First-principles data

| formula | space group | case | method | remark | result |
|---|---|---|---|---|---|
| barium scandium oxide (Ba3Sc2O6) | I4/mmm, tetragonal | - | SCAN+rVV10 | - | theoretical band gap 2.30 eV |
| GeS | P3m1, trigonal | +2% biaxial (0001) strain at constant perpendicular cell length | rev-vdW-DF2 | without LO-TO splitting | highest optical phonon frequency at Γ 330 cm^-1 |
| magnesium gold fluoride (MgAu2F8) | C2/m, monoclinic | under biaxial strain of -3% in the (001) plane | PBE0 | - | theoretical band gap 4.57 eV |
| cesium niobium oxide (CsNbO3) | P4mm, tetragonal | - | DFT-PBEsol | - | E_form -2.56 eV atom⁻¹ |